crystal & symmetry & theory & superconducting temperature by anisotropic Eliashberg theory in r2SCAN [K] \\
\hline
Hg$_2$PmTe & No. 63 & anisotropic Eliashberg theory in r²SCAN & 2.0 \\